Task: estimate the r2SCAN result for C on Si's site next to Ge on Si's site in β-Si3N4 (space group P63/m) (charge 0, Cs symmetry, local vibrational mode: the 3rd highest of 4, in a phonon gap) (remark: may lie within the host's longitudinal optical band).
Answer: fractional contribution of the defect's carbon atom to the kinetic energy of the mode 0.28, fraction of the mode's kinetic energy on an N atom 1.54 Å from the defect's C (larger fraction of 2 such atoms) 0.17, KE(N)/KE(mode) for N at 1.54 Å from defect C (lower ratio of 2 such atoms) 0.15, mode kinetic energy fraction on N at 1.56 Å from the defect's C 0.10, mode kinetic energy fraction on N at 1.50 Å from the defect's C 0.04 and fraction of the mode's kinetic energy on a nearby Si atom 0.03

Task: estimate the harmonic transition-state theory on optB88-vdW//rev-vdW-DF2 result for CHOH* -> COH* + H* on δ-Ni2Si(100) with Ni termination, in the b < a < c setting (remark: the same calculation in rev-vdW-DF2 missed its lab check on barriers).
Answer: log10 of the forward rate coefficient in s⁻¹ at 200 °C 5.6, log10 of the forward rate coefficient in s⁻¹ at 300 °C 7.0, log10 of the forward rate coefficient in s⁻¹ at 400 °C 8.0 and common logarithm of the rate constant of the back reaction in s⁻¹ per site, at 300 °C and unit coverages 9.5

Task: estimate the HSE06 result for interstitial O2 in an amorphous In–Ga–Zn oxide with atomic ratio In:Ga:Zn = 1:1:2 (mean over sites beside voids) (remark: a learned potential made the glass; not checked against measurements, and a related check on crystals missed).
Answer: effective correlation energy U_eff 0.06 eV

Q: What does ωB97M-V//r2SCAN+rVV10 give for SiH2Cl2 adsorbed on hydroxylated monoclinic ZrO2(-111), with 4.5 bridging OH per nm² (coverage 0.75 per nm², reacted: split into SiH2 (on O) and 2 × Cl (on Zr), 2 Si-Cl bonds opened) (remark: not checked against measurements; other products may be lower)?
A: The E_ads for reactive adsorption from the gas phase (negative if exothermic) is -2.07 eV.

Task: estimate the HSE06 on r2SCAN geometries result for an O atom (bonded to 2 In and 1 Ga; 2.26 Å from the defect) at interstitial H (charge +1; as a hydroxyl; nearest metals Ga at 2.5 Å, In at 2.7 Å, In at 2.8 Å, Ga at 3.1 Å and In at 3.1 Å) in amorphous InGaZnO4 (a-InGaZnO4) (remark: such values missed their lab check; a learned potential made the glass).
Answer: ¹⁷O quadrupolar coupling constant C_Q 4.97 MHz

Task: estimate the one-shot HSE06 on r2SCAN+rVV10 orbitals and geometries result for an unsupported 3-cation-layer slab model of the rutile (P42/mnm) GeO2 (101) surface (without adsorbed species) (remark: not checked against measurements; it may have no barrier to the lower form; only metastable; the k-mesh can miss a band edge).
Answer: E_vac − E_VBM averaged over both surfaces 8.57 eV, electron affinity χ (two-surface average) 4.96 eV and calculated bandgap energy (counting any surface states) 3.61 eV

Q: What does HSE06 give for C-doped tetragonal HfO2 (P42/nmc) with 3.12% of the cation sites substituted (cell and ions relaxed to zero stress, single Hf31CO64 SQS cell) (remark: not checked against measurements; the tetragonal cell is distorted, and is tetragonal only on average)?
A: The mean high-frequency relative permittivity is 4.35.

Task: estimate the transition-state theory on rev-vdW-DF2//r2SCAN+rVV10 result for the reaction O-H* + Ru(EtCp)2 → O-Ru(EtCp)* + EtCpH (Ru(EtCp)2 = bis(ethylcyclopentadienyl)ruthenium) at a full inhibitor layer of CF3COOH (bound by CF3COOH + OH* → C2O2F3* + H2O; 3.4 per nm²) on a-SiO2 (4.1 OH/nm²) (1.45 nm² supercell, gas pressure 10 Pa) (remark: not checked against measurements; a higher saddle may lie on the way; crowded by its periodic images; from a constrained structure, not a true saddle; one patch of a glass that a learned potential made; the slab has a lower form; with estimated vibrations).
Answer: decadic logarithm of the rate coefficient in s⁻¹ for reaction out of the adsorbed state at 250 °C -23.1

Q: What does harmonic transition-state theory on optB88-vdW//rev-vdW-DF2 give for the reaction SiHI2* → SiI2* + H* on Ru/Si-terminated CsCl-type RuSi(110) (remark: the same calculation in rev-vdW-DF2 missed its lab check on barriers)?
A: The log10 of the forward rate coefficient in s⁻¹ at 200 °C is 5.7, the log10 of the forward rate coefficient in s⁻¹ at 300 °C is 7.1, the log10 of the forward rate coefficient in s⁻¹ at 400 °C is 8.1 and the common logarithm of the rate constant of the back reaction in s⁻¹ per site, at 300 °C and unit coverages is 10.1.

Task: estimate the ωB97M(2)//PBE0-D3(BJ) result for the gas-phase reaction Ga(NEtMe)3 + NH3 → Ga(NH2)(NEtMe)2 + HNEtMe (remark: not checked against measurements).
Answer: 298 K reaction enthalpy -4.3 kJ/mol

Q: What does rev-vdW-DF2 give for WOCl4_ads on tungsten (110) (remark: this method missed its lab check on binding energies; some starts fell apart, so it may be short-lived)?
A: The Gibbs free energy change on adsorption (harmonic) at 200 °C and 10 Pa is -3.34 eV, the Gibbs free energy change on adsorption (harmonic) at 300 °C and 10 Pa is -3.06 eV and the Gibbs free energy change on adsorption (harmonic) at 400 °C and 10 Pa is -2.78 eV.

Q: What does optB88-vdW//rev-vdW-DF2 give for the reaction CH3NCCH2* → CH2CNCH2* + H* on Al-terminated RuAl(100) (remark: the same calculation in rev-vdW-DF2 missed its lab check; the barrier may be too low, as DFT didn't follow the whole path)?
A: The Ea from the adsorbed reactant is 1.01 eV and the transition-state energy relative to the gas-phase reactant is -1.57 eV.

Q: What does optB88-vdW//r2SCAN+rVV10 give for the reaction [C2H3O2]* + MoO2Cl2 → Cl* + [C2H3O2]MoO2Cl* at a full inhibitor layer of acetic acid (bound by AcOH → C2H3O2* + ½ H2; 7.6 per nm²), less one molecule per cell, on bare Ru(0001) (1.57 nm² cell) (remark: not checked against measurements; the top may be a constrained point on the way into the layer)?
A: The transition-state energy relative to the separated reactants is -0.58 eV.

Q: What does HSE06-D3(BJ)//r2SCAN+rVV10 give for amorphous GaF3 (1.39 nm² cell) (remark: one site of one small amorphous model)?
A: The E_HOMO of the slab (vs. vacuum level) is -10.86 eV and the slab EC relative to the vacuum level is -5.03 eV.

Q: What does PBEsol ΔSCF on r2SCAN geometries give for Au on Sn's site in rutile SnO2 (space group P42/mnm) (charge +1, atom: O with 1 Au at 2.02 Å and 2 Sn at 2.09 to 2.11 Å, 2.0 Å from the defect) (remark: such values missed their lab check; less sure, as charge may have moved towards the hole)?
A: The change in oxygen 1s binding energy from its perfect-crystal value is 0.66 eV.

Q: What does harmonic transition-state theory on RPBE//rev-vdW-DF2 give for CCHCHC(ads) → 2 CHC(ads) on NiAl(110) with Al/Ni termination?
A: The log10 of the forward rate coefficient in s⁻¹ at 200 °C is -2.7, the log10 of the forward rate coefficient in s⁻¹ at 300 °C is 0.0, the log10 of the forward rate coefficient in s⁻¹ at 400 °C is 2.0 and the common logarithm of the rate constant of the back reaction in s⁻¹ per site, at 300 °C and unit coverages is 5.3.

Task: estimate the r2SCAN+rVV10 result for Al-doped monoclinic HfO2 (P21/c) with Al on 12.5% of cation sites and charge-compensating vacancies on 3.12% of O sites (εxx = εyy = +2% referred to the polar phase's (001) plane, this phase's own lowest-energy orientation, one SQS realization, Hf28Al4O62) (remark: not checked against measurements).
Answer: εr^S (static, mean) 17.7, εzz(0) at fixed strain, z along the film normal, long and twofold axes perpendicular to z 20.2, mean high-frequency relative permittivity 4.38, minimum principal value of the static relative permittivity tensor at fixed strain 14.5, intermediate principal static κ at fixed strain 17.8 and maximum principal static dielectric constant, strain-clamped 20.8

Task: estimate the RPBE + defect scattering theory result for a Ti-on-Al substitution (Ti_Al) in Mo3Al (space group Pm-3n, #223) (remark: not checked against measurements).
Answer: Δρ0/c in the dilute limit 15.6 μΩ cm per at.%

Task: estimate the r2SCAN+rVV10 result for an unsupported 2-cation-layer (111) slab cleaved from ferroelectric o-HfO2 (Pca21) (polar axis along c, 4 H2O adsorbed on each surface and 1 H⁺ transferred from the positive to the negative surface per 45 Å² cell) (remark: not checked against measurements).
Answer: mean cation–anion bond length in cation layer 1 (numbered from the positively polarized face) 2.137 Å and mean cation–anion bond length in cation layer 2 (numbered from the positively polarized face) 2.130 Å

Q: What does r2SCAN+rVV10 give for GaEt3 adsorbed on bare TiN(100) (coverage 0.86 × 10¹⁴ cm⁻², molecular state)?
A: The Bader net charge on the adsorbed molecule or its fragments is -0.18 e and the ΔΦ_ads is 0.12 eV.

Q: What does r2SCAN ΔSCF give for an O atom (neighbours Zn at 2.00 Å (which has 4 O), In at 2.05 Å (5 O), In at 2.10 Å (5 O); 2.54 Å from the defect) at an O vacancy holding one H (charge +1; as H on metal; the missing O was bonded to 2 In and 2 Zn; nearest metals Zn at 2.0 Å, Zn at 2.1 Å, In at 2.1 Å, In at 2.4 Å and Zn at 3.4 Å) in amorphous In-Zn-O with In:Zn = 1:2 (remark: not checked against measurements; a learned potential made the glass; without the cell's charged background, about 0.2 eV higher per unit of positive charge)?
A: The O 1s XPS binding energy shift vs. the mean over O atoms in the defect-free film is 0.00 eV.

Q: What does rev-vdW-DF2//r2SCAN+rVV10 give for the reaction O-[C3H9Si]* + HfCl4 → O-HfCl3* + [C3H9Si]Cl at a full inhibitor layer of (dimethylamino)trimethylsilane (bound by SiMe3(NMe2) + H* → SiC3H9* + C2H7N; 2.7 per nm²) on amorphous WO3 with 4.1 OH/nm² (model of the native oxide on W) (simulation cell cross-section 1.46 nm²) (remark: not checked against measurements; one patch of a glass that a learned potential made)?
A: The reaction energy from the separated reactants to the adsorbed products is 0.99 eV and the E(separated products) − E(separated reactants) is 0.19 eV.

Q: What does HISS give for a substitutional Te dopant (Te_Si) in c-Si (N↑ − N↓ equivalent to 1 μB at q = +1 and 0 μB at q = 0) (remark: this method missed its lab check)?
A: The donor level (+/0) above Ev is 1.30 eV and the donor level (+/0) below Ec is 0.12 eV.
Measurements on Si (Fd-3m) find a defect level below the conduction band of 0.19 eV (for Te, deep donor, Te-implanted, pulsed ruby laser annealed, temperature-dependent Hall) and a defect level below the conduction band of 202 meV (for Te, donor, thermal ionisation energy).

Q: What does ωB97M-V//ωB97X-D3(BJ) give for the gas-phase reaction HfCl4 + Si(NH2)4 → Hf(NH2)Cl3 + SiCl(NH2)3 (second reactant: a molecular model of an amino group; surface modeled: silicon nitride) (remark: another of the model's groups binds in the highest saddle, which may lie too low)?
A: The Eckart-barrier tunneling enhancement factor at the highest saddle point at 100 °C is 1, the Eckart-barrier tunneling enhancement factor at the highest saddle point at 200 °C is 1, the Eckart-barrier tunneling enhancement factor at the highest saddle point at 300 °C is 1 and the Eckart-barrier tunneling enhancement factor at the highest saddle point at 400 °C is 1.